First-principles data

Compound; Space group; Case; Functional; Remark; Result
Ge(100)-(2×1) with 0.5 ML OH and 0.5 ML H (one of each on every dimer, OH all on one side of the row); -; band of the symmetric C-H stretch of CH3 bonded to C (3 modes per cell) at the reacting site after the step O-H* + Hf(NEtMe)4 → O-Hf(NEtMe)3* + HNEtMe, supercell cross-section 1.3 nm²; rev-vdW-DF2; the product may have lower forms; intensity-weighted harmonic frequency ΣI_iω_i/ΣI_i 2930 cm^-1
gaseous methoxo(methyl)bis(methylcyclopentadienyl)zirconium (Zr(MeCp)2Me(OMe)); -; "C atom (bonded to H, 2 C and Zr; C-C 1.42 Å, C-Zr 2.52 Å; one of 4 alike), in the isolated-molecule limit"; RPBE ΔSCF on r2SCAN+rVV10 geometries; its lab check passed, but lacked some of these elements; "carbon 1s ionisation energy referred to the vacuum level and calibrated against one measured line 289.64 eV; ΔEB(C 1s) relative to C bound to 4 H in CH₄(g) -1.20 eV"
monoclinic InGaZnO₄ (IGZO); P2/m; Li substitutional on Zn (Li_Zn), ordered-cation model, N↑ − N↓ equivalent to 1 μB at q = 0 and 0 μB at q = -1; HSE06; "the carrier changes its orbital on the way; such barriers missed their lab check, and real ones can be far lower"; classical electron capture barrier at charge 0 from the configuration coordinate diagram 0.28 eV
polar orthorhombic (Pca21) HfO₂ with Ce on 9.38% of the cation sites; -; all stresses relaxed to zero, one SQS model Hf₂₉Ce₃O₆₄, homogeneous (not domain-wall) switching with polar and spacer layers swapped; r2SCAN+rVV10; -; "mean anion displacement relative to the cations 0.546 angstrom; effective charge per anion over the polarization reversal path -1.94 e"
pair of neutral Ar and Zr atoms in vacuum; -; ΔE = E_pair − ΣE_atom, lowest electronic state identified; scalar-relativistic LDA; not checked against measurements; "interaction potential at an internuclear distance of 1.2 Å 57.99 eV; interaction potential at an internuclear distance of 1.3 Å 39.15 eV; interaction potential at an internuclear distance of 1.4 Å 26.61 eV; interaction potential at an internuclear distance of 1.5 Å 18.07 eV; interaction potential at an internuclear distance of 1.6 Å 12.22 eV; interaction potential at an internuclear distance of 1.8 Å 5.231 eV"
non-crystalline Zn₂SiO₄; -; reaction Si-O + H2O → Si-OH + H-O of one molecule with one Si-O bond, attack on Si with 4 O ligands, at one bond of length 1.6 Å selected for a low TS, leaving O attached to 1 Si and 1 Zn at 109° relative to the bond; PBE0-D3(BJ) on r2SCAN+rVV10 geometries; "not checked against measurements; a learned potential made the glass; other bonds change too; the search is unsure in glasses with a metal"; ΔE(free molecule + empty glass → pre-reaction complex) -1.05 eV
cubic InSb (indium antimonide); F4̄3m; [100] tensile deformation with full transverse and shear relaxation; RPBE; -; "true tensile stress σ at ε = 1% 0.35 GPa; true tensile stress σ at ε = 2.5% 0.88 GPa; true tensile stress σ at ε = 5% 1.81 GPa; true tensile stress σ at ε = 7.5% 2.76 GPa; true tensile stress σ at ε = 10% 3.69 GPa; true tensile stress σ at ε = 12.5% 4.57 GPa"
second transition state in the aqueous cleavage of the Si-O bond of Si(OSiH3)(OH)2-OSiH3 (a cluster model of SiO2) by HF with H3PO4; -; "3 further explicit waters, etchant at 1 mol/L, its parts already together, associative path; at this point: H transfer"; ωB97M-V/SMD//B3LYP-D4; -; "Si(central)–O(leaving) Wiberg index 0.44; central Si atomic charge (IAO) 1.91 e; charge of the departing O atom in the intrinsic atomic orbital basis -0.91 e"
gas-phase reaction AlHI2 → AlI + HI; -; -; optB88-vdW//PBE0-D3(BJ); the same calculation in ωB97M-V missed its lab check; reaction enthalpy ΔrH at T = 298 K 185.0 kJ/mol
reaction H₂O* + I* → HI* + OH* on Al-terminated γ-TiAl(110); -; -; rev-vdW-DF2; not checked against measurements; ΔrE for separately adsorbed species 0.45 eV
cubic BSc₃Sn; Pm3̄m; crystal structure from r2SCAN; LAK; -; mean Fermi velocity vF 2.84 ×10⁵ m/s
Si0.5Ge0.5(100), with OH on each dimer's Si and H on its Ge, on alternate sides of the row; -; etch step (*Ge)2(*GeH)Si(OH) + HCl(g) → (*Ge)2(*GeH)SiCl + H2O(g) (HCl replacing OH), at the Si that starts bonded to O at 1.66, Ge at 2.39, Ge at 2.39 and Ge at 2.46 Å, whose 1.66 Å bond breaks, 1.22 nm² cell; RPBE//r2SCAN+rVV10; "not checked against measurements; one random arrangement of the alloy"; "ΔE_ads prior to reaction (< 0 when bound) -0.12 eV; ΣE(isolated products) − ΣE(isolated reactants) -0.22 eV; final-state energy relative to the separated reactants (products still adsorbed) -0.17 eV; energy required to desorb the volatile reaction product -0.05 eV"
the reaction Rh(Cp)* + O* → Rh(cyclo[CCHCHCHCH])* + OH* on Rh(211); -; -; rev-vdW-DF2; this method puts whole depositions too far uphill; ΔrE for separately adsorbed species 0.05 eV
gaseous GaO2; -; name: gallium dioxide; ωB97M-V//ωB97X-D3(BJ); a ground state's spin is unsure; E(cation, optimized) − E(cation, neutral geometry) -0.18 eV
amorphous oxide with a metal composition of In:Ga:Zn = 2:1:1; -; "O atom (bonded to 2 In and 2 Ga; 2.69 Å from the defect) at an O vacancy holding two H (charge 0; as two H on metals; the missing O was bonded to 2 Ga and 1 Zn; nearest metals Ga at 1.9 Å, Zn at 1.9 Å, Ga at 2.2 Å, Ga at 2.8 Å and In at 3.6 Å)"; r²SCAN; "not checked against measurements; a learned potential made the glass; includes a lasting rearrangement of the glass; with the core hole its sign may differ"; "O 1s binding energy shift in the initial-state approximation, relative to the O mean in the pristine film 1.16 eV; initial-state ΔBE(O 1s) vs. the same atom without the defect 0.26 eV"
amorphous Ga₂O₃ (a-Ga₂O₃); -; "Ga atom (bonded to 4 O; 3.76 Å from the defect) at interstitial H (charge +1; as a hydroxyl; nearest metals Ga at 2.5 Å, Ga at 2.6 Å, Ga at 2.6 Å, Ga at 3.2 Å and Ga at 3.3 Å)"; r²SCAN; "not checked against measurements; a learned potential made the glass; without the cell's charged background, about 0.2 eV higher per unit of positive charge; with the core hole its sign may differ"; "Ga 1s binding energy shift in the initial-state approximation, relative to the Ga mean in the pristine film 0.31 eV; initial-state ΔBE(Ga 1s) vs. the same atom without the defect 0.00 eV"